Simulation summary

compound, space group, case, theory, remark, result
InAl7N8, Cm, "Li on In's site, an ordered alloy", hybrid DFT (HSE06), -, "ZPL of the conduction-band-to-defect transition (initial charge state -1) 2.76 eV; lattice reorganization energy λ (e⁻ capture, initial q = -1) 0.82 eV; average phonon energy for electron capture in charge state -1 73 meV; lower-bound estimate of the Huang–Rhys parameter S for electron trapping in charge state -1 11.2; classical electron capture barrier ΔEb (initial charge -1) 1.15 eV; PL peak position for radiative electron capture by the -1 charge state 1.94 eV"
ordered AlSb0.75As0.25, P-43m, "interstitial zinc atom, an ordered alloy", DD-RSH-CAM, a lower state may be missing; this method missed its lab check on levels, "zero-phonon transition energy for hole capture by the q = 0 defect 0.81 eV; structural relaxation energy after a defect of charge 0 captures a hole 0.05 eV; free-to-bound emission peak (radiative hole capture, initial q = 0) 0.76 eV; full width at half maximum of the emission band at room temperature for hole capture at charge 0 0.12 eV"
ordered In0.25Al0.75P, P-43m, "potassium at the indium position, an ordered alloy", r2SCAN with HSE06 band edges + a polaron self-interaction correction, a charge may not be stable, "ZPL of the conduction-band-to-defect transition (initial charge state -1) 0.88 eV; lattice reorganization energy λ (e⁻ capture, initial q = -1) 0.21 eV; average phonon energy for electron capture in charge state -1 37 meV; classical electron capture barrier ΔEb (initial charge -1) 0.52 eV; free-to-bound emission linewidth at room temperature (electron capture in charge state -1) 0.27 eV"
ordered PbZr0.5Ti0.5O3, R3m, platinum at the zirconium position, r2SCAN with HSE06 band edges, may be too deep, zero-phonon transition energy for hole capture by the q = -4 defect 1.97 eV; structural relaxation energy after a defect of charge -4 captures a hole 0.80 eV; mean phonon energy of the q → q + 1 hole-capture transition with q = -4 31 meV; classical barrier height Eb for nonradiative h⁺ capture at q = -4 0.43 eV; full width at half maximum of the emission band at room temperature for hole capture at charge -4 0.51 eV
zinc-blende CdTe, F-43m, Mo on Cd's site, r2SCAN+rVV10 with HSE06 band edges, -, "ZPL of the conduction-band-to-defect transition (initial charge state +2) 1.02 eV; lattice reorganization energy λ (e⁻ capture, initial q = +2) 0.26 eV; average phonon energy for electron capture in charge state +2 13 meV; lower-bound estimate of the Huang–Rhys parameter S for electron trapping in charge state +2 19.4; classical electron capture barrier ΔEb (initial charge +2) 0.56 eV; free-to-bound emission linewidth at room temperature (electron capture in charge state +2) 0.28 eV"
ordered Mg0.5Zn0.5O, Pmc2_1, "arsenic at the magnesium position, an ordered alloy", r2SCAN with HSE06 band edges, an unsure finite-size correction, "zero-phonon transition energy for hole capture by the q = +2 defect 2.08 eV; structural relaxation energy after a defect of charge +2 captures a hole 1.56 eV; mean phonon energy of the q → q + 1 hole-capture transition with q = +2 65 meV; S (Huang–Rhys, lower bound) for h⁺ capture at q = +2 24.1; classical barrier height Eb for nonradiative h⁺ capture at q = +2 0.04 eV"
ordered Mg0.5Zn0.5Se, P-4m2, "tungsten at the magnesium position, an ordered alloy", hybrid DFT (HSE06), -, "ZPL of the conduction-band-to-defect transition (initial charge state +2) 1.50 eV; lattice reorganization energy λ (e⁻ capture, initial q = +2) 0.42 eV; average phonon energy for electron capture in charge state +2 23 meV; lower-bound estimate of the Huang–Rhys parameter S for electron trapping in charge state +2 18.1; classical electron capture barrier ΔEb (initial charge +2) 0.68 eV; PL peak position for radiative electron capture by the +2 charge state 1.08 eV"
YAG (Y3Al5O12), -, "palladium at the aluminum position, on the 16a site with 6 O neighbours at a mean 1.92 Å", r2SCAN with HSE06 band edges, -, "ZPL of the conduction-band-to-defect transition (initial charge state +1) 3.21 eV; lattice reorganization energy λ (e⁻ capture, initial q = +1) 1.27 eV; average phonon energy for electron capture in charge state +1 70 meV; lower-bound estimate of the Huang–Rhys parameter S for electron trapping in charge state +1 18.1; classical electron capture barrier ΔEb (initial charge +1) 0.75 eV; free-to-bound emission linewidth at room temperature (electron capture in charge state +1) 0.75 eV"
rutile GeO2, P4_2/mnm, interstitial titanium atom, r2SCAN with HSE06 band edges, a lower state may be missing; an unsure finite-size correction, "zero-phonon transition energy for hole capture by the q = +2 defect 1.99 eV; structural relaxation energy after a defect of charge +2 captures a hole 1.13 eV; mean phonon energy of the q → q + 1 hole-capture transition with q = +2 76 meV; S (Huang–Rhys, lower bound) for h⁺ capture at q = +2 14.9; classical barrier height Eb for nonradiative h⁺ capture at q = +2 0.17 eV; full width at half maximum of the emission band at room temperature for hole capture at charge +2 0.73 eV"
ordered ZnSe0.25S0.75, P-43m, "copper at the zinc position, an ordered alloy", r2SCAN with HSE06 band edges, this method missed its lab check on levels, "ZPL of the conduction-band-to-defect transition (initial charge state 0) 2.00 eV; lattice reorganization energy λ (e⁻ capture, initial q = 0) 0.20 eV; average phonon energy for electron capture in charge state 0 30 meV; lower-bound estimate of the Huang–Rhys parameter S for electron trapping in charge state 0 6.7; classical electron capture barrier ΔEb (initial charge 0) 4.08 eV; free-to-bound emission linewidth at room temperature (electron capture in charge state 0) 0.25 eV"
C1 N4 Si2, Aea2, cobalt at the silicon position, r2SCAN with HSE06 band edges, this method missed its lab check on levels, "zero-phonon transition energy for hole capture by the q = -2 defect 3.22 eV; structural relaxation energy after a defect of charge -2 captures a hole 0.55 eV; mean phonon energy of the q → q + 1 hole-capture transition with q = -2 119 meV; S (Huang–Rhys, lower bound) for h⁺ capture at q = -2 4.6; classical barrier height Eb for nonradiative h⁺ capture at q = -2 3.28 eV; full width at half maximum of the emission band at room temperature for hole capture at charge -2 0.61 eV"
ordered Ga0.75Al0.25P, P-43m, "titanium at the gallium position, an ordered alloy", r2SCAN with HSE06 band edges, this method missed its lab check on levels, "ZPL of the conduction-band-to-defect transition (initial charge state +1) 1.36 eV; lattice reorganization energy λ (e⁻ capture, initial q = +1) 0.12 eV; free-to-bound emission linewidth at room temperature (electron capture in charge state +1) 0.18 eV"